First-principles data

[r2SCAN+rVV10] C2H4N3O4PZn (Pca21): nearest neighbours (O–H) = 1.01 Å, nearest neighbours (N–H) = 1.03 Å, nearest neighbours (C–H) = 1.08 Å, nearest neighbours (C–N) = 1.31 Å, nearest neighbours (P–O) = 1.51 Å, nearest neighbours (Zn–O) = 1.92 Å
[r²SCAN] MgSc2Se4 (I-42d): electron mass (in the ab plane) = 1.4 m_e, electron mass (along c) = 0.56 m_e
[r²SCAN] MgZrZnAl (Pmmm): volume = 18 Å³ per atom
[HSE06] Ag₂HfF₆ (P2₁/c): calculated least direct gap = 4.45 eV, calculated band gap with spin-orbit coupling = 4.32 eV, calculated least direct gap with spin-orbit coupling = 4.36 eV
[r²SCAN] CoPd₂Pt₈ (C2/m): site moments (Co) = 2.33 μB, site moments (Pd) = 0.21 μB
[r²SCAN] TmAsS (Pnma): permittivity at 633 nm (ε1) = -1.5, permittivity at 633 nm (ε2) = 12
[r2SCAN shifted to the HSE06 gap] Ba₈Sr₃CaW₄O₂₄ (P1̄): onset of direct absorption at 1 per μm = 4.76 eV, calculated onset above band gap = 0.40 eV, onset of direct absorption at 10 per μm = 4.94 eV, direct absorption at 589 nm = 0.00 per μm, efficiency of an ideal solar cell 0.5 μm thick by direct absorption = 0.0 %
[r²SCAN] Zr₆NiP₂ (P6̄2m): unscreened plasma energy of free electrons = 3.15 eV, least unscreened plasma energy over polarisations = 2.25 eV, lowest plasmon = 17.95 eV, sunlight absorbed by an opaque piece = 42 %, daylight through a 10 nm film = 22 %, width of hyperbolic range = 0.00 eV
[r²SCAN] Ca₂Pt₂Sn₃ (C2/m): field gradient Vzz (Ca) = -2.08 ×10²¹ V/m², field gradient's asymmetry (Ca) = 0.82, quadrupole coupling size (Ca) = 2.05 MHz, highest NQR line (Ca) = 0.407 MHz
[r2SCAN+rVV10] Ag₂HgBr₃Cl (Cm): energy of formation = -0.5 eV per atom
[HSE06] MgTi₂O₄ (I4₁/a): sizes of the largest moments within atomic spheres (Ti) = 0.67 μB
[r²SCAN] RhPdZn₄ (C2/m): interband ε2 (3 eV) = 10, interband ε2 (5 eV) = 7.7
[r²SCAN] YRhF₇ (P2₁/c): energy of formation = -2.9 eV per atom
[r²SCAN] Pd₈Cu₂Se (Immm): colour CIELAB (L*) = 81, colour CIELAB (a*) = 0.00, colour CIELAB (b*) = 2, colour CIELAB (C*) = 2
[r²SCAN] LaCuOS (P4/nmm): elastic constant (C11) = 181 GPa, elastic constant (C12) = 50.4 GPa, elastic constant (C13) = 62.2 GPa, elastic constant (C33) = 117 GPa, elastic constant (C44) = 37.6 GPa, elastic constant (C66) = 45.3 GPa
[r2SCAN+rVV10] C₈H₁₅NO₂ (P1̄): mean electron mass = 5.20 electron masses
[r²SCAN] Zn₄O₃S (I4̄2m): mean Bader charge (Zn) = 1.20 e, mean Bader charge (O) = -1.27 e, mean Bader charge (S) = -0.98 e
[r²SCAN] Mg₃Sn₂ (R3̄c): energy of formation = -0.1 eV per atom
[r²SCAN] SrZnGa3 (I-4m2): states at the Fermi level = 0.24 per eV per atom
[r²SCAN] Lu₃TlN (Pm3̄m): mean Bader charge (Lu) = 1.46 e, mean Bader charge (Tl) = -2.32 e, mean Bader charge (N) = -2.07 e
[r²SCAN] Sr₂PdIn₃ (P6₃/mmc): volume = 26 Å³ per atom
[r²SCAN] La₃Fe₂Cu₂Si₄ (Immm): plasma frequency = 1.94 eV, rms Fermi velocity = 2.38 ×10⁵ m/s, resistivity times mean free path = 33.6 ×10⁻¹⁶ Ω m², lowest plasma frequency = 1.43 eV, highest plasma frequency = 2.29 eV, resistivity times mean free path along best axis = 25.8 ×10⁻¹⁶ Ω m²
[r²SCAN] AgGaSeS (Cc): mean Bader charge (Ag) = 0.40 e, mean Bader charge (Ga) = 1.21 e, mean Bader charge (Se) = -0.73 e, mean Bader charge (S) = -0.88 e
[r²SCAN] Pd2PtZn8 (C2/m): unscreened plasma energy of free electrons = 6.94 eV, least unscreened plasma energy over polarisations = 6.25 eV, lowest plasmon = 13.01 eV, plasmonic quality −ε1/ε2 at 633 nm = 0.78, sunlight absorbed by an opaque piece = 29 %, daylight through a 10 nm film = 36 %